Computed values

Compound & Symmetry & System & Method & Remark & Result \\
\hline
transition state of silicon in-diffusion at the (111) surface of iridium & - & 1.7 Si nm⁻², linking the most stable surface site with the most stable site at a depth of 2.15–4.3 Å & rev-vdW-DF2 & the saddle leads to a state with a displaced host atom & maximum host-atom displacement Δr_max 0.69 Å; strain energy in the host matrix 4.11 eV \\
amorphous In-Ga-Zn oxide (In:Ga:Zn = 1:4:1) & - & Ga atom (bonded to 4 O; 3.63 Å from the defect) at interstitial H (charge -1; as H on metal; nearest metals Ga at 1.8 Å, In at 1.9 Å, Ga at 2.2 Å, Ga at 3.2 Å and Ga at 3.3 Å) & HSE06 on r2SCAN geometries & such values missed their lab check; a learned potential made the glass; usually not the lowest form at this charge; includes a lasting rearrangement of the glass & quadrupole interaction constant C_Q of the ⁷¹Ga nucleus 14.6 MHz \\
CH3Br adsorbed on Si/Ti-terminated C54-TiSi2(131) (axes a < b < c) & - & - & rev-vdW-DF2 & this method missed its lab check & ΔE_ads (negative for stable adsorption) -0.99 eV; formation energy taking CH4(g), HBr(g) and H2(g) as reference states -0.23 eV \\
pristine monoclinic HfO2(001) & - & O atom (bonded to C, and to 2 Hf of the surface) of intact adsorbed Mo(CO)6, adsorbed at a surface density of 0.95 × 10¹⁴ per cm² & PBEsol ΔSCF on r2SCAN+rVV10 geometries & its lab check passed, but had no case like this; the surface is metastable, as it has a lower form; a bond of the surface opens & binding energy E_b of the oxygen 1s level with respect to the vacuum level of the surface without adsorbates (calibrated to one measured line) 537.39 eV; O 1s CLS relative to the substrate component 1.21 eV \\
reaction NH* + O* → OH* + N* on Al-terminated D023-ZrAl3(110) & - & - & r2SCAN+rVV10//rev-vdW-DF2 & the same calculation in rev-vdW-DF2 missed its lab check & energy barrier measured from the isolated adsorbed reactants 1.46 eV \\
adsorbed AlH(CH3)2 on the aluminum-terminated (001) surface of θ-phase CuAl2 precovered by 6.8 iodine atoms per square nanometer & - & lateral cell area: 1.46 nm² & RPBE//rev-vdW-DF2 & the same calculation in rev-vdW-DF2 missed its lab check on clean surfaces; the surface itself rearranges; an adsorbed state may be short-lived; it binds differently on the clean surface & E_ads − E_ads(clean surface), positive if weaker 0.95 eV \\
uncovered (110) face of tungsten & - & O atom (bonded to C, and to 2 W of the surface; one of 2 alike) of intact adsorbed CoCp(CO)2, adsorbed at a surface density of 0.88 × 10¹⁴ per cm² & r2SCAN+rVV10 & at best metastable, as a reacted form is lower & d(O–C) 1.38 Å; minimum O–W bond distance to the substrate 2.14 Å; d_max(O–W_surf) 2.31 Å; Δz above the uppermost heavy atom of the adsorbate-free surface 1.8 Å \\
gaseous GaMe2(NiPr2) & - & name: (diisopropylamido)dimethylgallium & binary-encounter-Bethe (BEB) theory on Hartree-Fock orbitals with an ωB97M-V threshold & this method missed its lab check & σ_max (total electron-impact ionization) 27.0 Å² \\
ferroelectric LiNbO3 & R3c, no. 161 & Li-site Rh & r2SCAN with HSE06 band edges & less sure for a partly filled d or f shell; the host's gap is unsure & (0/2−) CTL above the VBM 4.15 eV; (0/2−) CTL below the CBM 0.88 eV \\
zircon-type HfSiO4 & - & H–Al defect pair (H_{i}–Al_{Si}), charge -1, spin 1/2, about C1 symmetry, nucleus: O with 1 Si at 1.64 Å and 2 Hf at 2.10 to 2.32 Å, 1.92 Å from the atom with the most spin & hybrid DFT (HSE06) & this charge is never the stable one & a_iso(¹⁷O) -57.2 MHz; anisotropic ¹⁷O hyperfine coupling constant b (A∥ = a + 2b) -20.7 MHz; ¹⁷O NQCC -2.74 MHz; quadrupolar asymmetry parameter η_Q 0.54; site spin magnetisation (Voronoi-cell integration) 0.116 electrons; integrated s spin density inside the atomic PAW sphere 0.007 electrons \\
amorphous In-Ga-Zn oxide (In:Ga:Zn = 2:3:1) & - & Ga atom (bonded to 4 O; 3.29 Å from the defect) at an O vacancy (charge +2; the missing O was bonded to 2 In and 2 Ga; nearest metals Ga at 2.2 Å, In at 2.4 Å, In at 2.5 Å, Ga at 3.0 Å and Ga at 3.3 Å) & DFT (r2SCAN) & such values missed their lab check; a learned potential made the glass & quadrupole interaction constant C_Q of the ⁷¹Ga nucleus 21.5 MHz; η_Q 0.43 \\
tetragonal (P42/nmc) HfO2 co-doped with 3.12 at.% Mg and 6.25 at.% Ta (cation basis) & - & zero external stress, random alloy modelled by one Hf29Ta2MgO64 SQS & DFT (LDA) & the same calculation in r2SCAN+rVV10 missed its lab check & relative energy (polar Pca2_1 phase = 0) 63.1 meV per formula unit \\
amorphous gallium zinc oxide with an atomic Ga:Zn ratio of 5:1 & - & Ga atom (bonded to 4 O; 3.85 Å from the defect) at an O vacancy holding one H (charge +1; as H on metal; the missing O was bonded to 2 Ga and 1 Zn; nearest metals Ga at 2.0 Å, Ga at 2.0 Å, Zn at 2.6 Å, Ga at 3.1 Å and Ga at 3.3 Å) & DFT (r2SCAN) & such values missed their lab check; a learned potential made the glass & quadrupole interaction constant C_Q of the ⁷¹Ga nucleus 20.5 MHz; η_Q 0.67 \\
amorphous indium gallium oxide with an atomic In:Ga ratio of 1:5 & - & Ga atom (bonded to 4 O; 2.90 Å from the defect) at an O vacancy holding two H (charge 0; as two H on metals; the missing O was bonded to 1 In and 2 Ga; nearest metals Ga at 1.6 Å, Ga at 2.1 Å, In at 2.4 Å, Ga at 3.2 Å and Ga at 3.6 Å) & DFT (r2SCAN) & such values missed their lab check; a learned potential made the glass & quadrupole interaction constant C_Q of the ⁷¹Ga nucleus 22.6 MHz; η_Q 0.44 \\
the gas-phase ligand exchange Ru(acac)2(CO)2 + Al(CH3)2Cl → Ru(acac)Cl(CO)2 + Al(acac)(CH3)2 & - & acac: acetylacetonate & ωB97M-V//ωB97X-D3(BJ) (ωB97X-V for some structures) & not checked against measurements & relative enthalpy ΔH of the singlet TS in step 1 of 2 at 298 K (separated reactants as zero) -44.6 kJ/mol \\
formation of CHC* and adsorbed atomic carbon from CCHC* on rhodium (211) precovered with O at an areal density of 19.7 at./nm² & - & lateral cell area: 1.07 nm² & harmonic transition-state theory on rev-vdW-DF2 & this method missed its lab check on clean surfaces' barriers; the surface itself rearranges; the layer rearranges into a higher form than its reference, and a lower one may exist; may include a further rebuilding of the surface & log₁₀ of the forward rate constant k_f (s⁻¹) at 200 °C -8.4; log₁₀ of the forward rate constant k_f (s⁻¹) at 300 °C -4.5; log₁₀ of the forward rate constant k_f (s⁻¹) at 400 °C -1.7 \\
reaction H2O* → OH* + H* on Si-terminated IrSi(011) (axes b < a < c) precovered with 5.1 OH per nm² & - & lateral cell area: 1.57 nm² & harmonic transition-state theory on optB88-vdW//rev-vdW-DF2 & the same calculation in rev-vdW-DF2 missed its lab check on clean surfaces' barriers & log₁₀ of the forward rate constant k_f (s⁻¹) at 200 °C 3.0; log₁₀ of the forward rate constant k_f (s⁻¹) at 300 °C 4.7; log₁₀ of the forward rate constant k_f (s⁻¹) at 400 °C 5.9; log10 of the probability of reaction per impinging gas molecule at 300 °C, provided the layer does not block it -5.6 \\
initially bare CoSi2(111), ending in a Si-Co-Si trilayer, after adsorbing 12.8 O per nm² & - & 1.10 nm² cell & r2SCAN+rVV10 & a rebuilt layer, which a real surface needn't reach & mean Bader charge of lifted surface Si bonded to 4 O from the added atoms, before modification 0.41 e; mean Bader charge on the modified surface, lifted Si bonded to 4 added O 3.34 e \\
amorphous In-Ga-Zn-O (In:Ga:Zn = 5:1:6) & - & O atom (bonded to 2 In and 2 Zn; to 1 In and 3 Zn without the defect; 2.50 Å from the defect) at an O vacancy (charge +2; the missing O was bonded to 1 In and 2 Zn; nearest metals In at 2.2 Å, Zn at 2.7 Å, Zn at 2.8 Å, Zn at 2.8 Å and Zn at 3.0 Å) & DFT (r2SCAN) & such values missed their lab check; a learned potential made the glass; includes a lasting rearrangement of the glass & nuclear quadrupole coupling constant C_Q of ¹⁷O -2.96 MHz; η_Q 0.41 \\
one Mo atom adsorbed on two Ru monolayers grown pseudomorphically on Pt(111) & - & - & transition-state theory on r2SCAN+rVV10 & not checked against measurements; the program warned about an electronic state; the added element's arrangement is assumed & single-path hopping rate in the most favorable direction at 25 °C 30 s⁻¹; single-path hopping rate in the most favorable direction at 100 °C 5000 s⁻¹; single-path hopping rate in the most favorable direction at 250 °C 1.7e+06 s⁻¹; single-path hopping rate in the most favorable direction at 400 °C 4.5e+07 s⁻¹ \\
MgO & Fm-3m, no. 225 & N–Li defect pair (N_{O}–Li_{Mg}), ground-state structure at each charge state q & hybrid DFT (HSE06) & the supercell may bias an open shell's anisotropy; not checked against measurements & formation enthalpy change ΔH_f of the defect (q = +3, E_F = E_VBM) at -1.5% hydrostatic volumetric strain 235 meV; formation enthalpy change ΔH_f of the defect (q = +3, E_F = E_VBM) at +1.5% hydrostatic volumetric strain -238 meV; strain-induced change in formation energy of the defect in charge state +3 with the Fermi level at the valence band maximum, most favourable orientation, (001) biaxial strain of -2% 534 meV; strain-induced change in formation energy of the defect in charge state +3 with the Fermi level at the valence band maximum, most favourable orientation, (001) biaxial strain of +2% -410 meV; strain-induced shift in formation energy for the lowest-energy defect orientation, uniaxial stress along [110], -1% strain, q = +3, E_F = E_VBM 135 meV; strain-induced shift in formation energy for the lowest-energy defect orientation, uniaxial stress along [110], +1% strain, q = +3, E_F = E_VBM -46 meV \\
an extra Co atom in amorphous AlN & - & charge 0, mean over cells & DFT (r2SCAN) & a learned potential made the glass & Bader charge of Co at the start of migration -0.30 e; initial-state total magnetic moment for migration 1 Bohr magnetons; distance between Co and the closest neighboring atom in the initial configuration for migration 1.90 Å; E_strain(IS) of the amorphous host, migration 2.32 eV \\
amorphous gallium zinc oxide with an atomic Ga:Zn ratio of 2:1 & - & Ga atom (bonded to 4 O; 3.00 Å from the defect) at an O vacancy holding one H (charge -1; as H on metal; the missing O was bonded to 2 Ga and 2 Zn; nearest metals Ga at 1.8 Å, Zn at 2.1 Å, Zn at 2.1 Å, Ga at 2.4 Å and Ga at 3.3 Å) & LAK on r2SCAN geometries & such values missed their lab check; a learned potential made the glass; metals trap two of the electrons; includes a lasting rearrangement of the glass & quadrupole interaction constant C_Q of the ⁷¹Ga nucleus 10.8 MHz \\
gaseous Rh(NH2) & - & name: amidorhodium & binary-encounter-Bethe (BEB) theory on G0W0 levels//ωB97X-D3(BJ) & not checked against measurements & total EI cross section (50 eV) 11.2 Å²; total EI cross section (70 eV) 11.5 Å²; total EI cross section (100 eV) 11.1 Å²; total EI cross section (200 eV) 8.94 Å²; total EI cross section (500 eV) 5.34 Å²; total EI cross section (1000 eV) 3.26 Å² \\